Computed values

TiGeO4 (Cmmm, No. 65) | r²SCAN (remark: doubtful: two programs disagree under PBEsol) | VRH Poisson's ratio: 0.267 | longitudinal sound velocity v_l (polycrystalline): 9.009 km/s